Computed values

When a neutral Cr-on-In antisite in CrAu6In in P4/mmm (32-atom cell, from the pure elements) is calculated with r2SCAN (remark: not the ground state), the formation energy is 0.23 eV. When the point defect Cu(S) in SO3 (sulfur trioxide) in P21/c, No. 14 (12.5% Cu) is calculated with r2SCAN+rVV10, the net spin moment of the cell is 3 μB and the largest spin moment on one atom is 1.134 μB. We ran HSE03 on the (110) surface of NiAu3 in P4/mmm (6.1 Å film) and found that its work function is 5.18 eV. We ran r2SCAN on TaWMo2N4 in C2, No. 5 and found that its lattice constant a is 5.734 Å, its lattice constant b is 9.955 Å and its lattice constant c is 2.885 Å. When the (100) surface of Co5NiAl6 in P2/m (18.0 Å film) is calculated with r2SCAN+rVV10, the density of states within about 0.2 eV of the Fermi level is 0.479 states/eV per atom. When a (110) slab of BaVS3 (barium vanadium sulfide) in C2221, No. 20 (11.4 Å film) is calculated with HSE06 (remark: doubtful: it includes the strain energy of another functional's geometry), the surface energy is 0.15 J/m². We ran PBEsol on Ni2InTe in Pbcm, No. 57 and found that its formation energy is -0.21 eV per atom. When the point defect K(Sr) (5-fold site) in Sr3Sn2O7 in Cmcm, No. 63 (1 in 12) is calculated with mBEEF, the net spin moment of the cell is 0.999 μB and the largest spin moment on one atom is 0.091 μB. We ran LDA on a (110) slab of AlY in Pm-3m, No. 221 (10.1 Å film) (remark: doubtful: it includes the strain energy of another functional's geometry) and found that its surface energy is 1.30 J/m². When Hf2ZrC2N in P3m1, No. 156 is calculated with r2SCAN, the lattice constant a is 3.273 Å and the lattice constant c is 8.015 Å. When a (001) slab of Ba2GeO4 (barium orthogermanate) in I4/mmm, No. 139 (19.4 Å film) is calculated with r2SCAN, the electron affinity is 0.52 eV. When the point defect Ge(Ga) in GaAl2BN4 in I-4, No. 82 (1 in 5) is calculated with r2SCAN+rVV10 (remark: doubtful: the moment doesn't fit the electron count, so bands are partly filled on this k-mesh), the net spin moment of the cell is 0.629 μB and the largest spin moment on one atom is 0.008 μB.